{"compound": "Bi4Sb2Se4S2Te3", "space_group": "P-1", "method": "B3LYP", "remark": "doubtful: it includes the strain energy of another functional's geometry", "energy of mixing from Bi6Se4S2Te3 and Sb6Se4S2Te3 in the P-1 structure [meV/atom]": -0.893}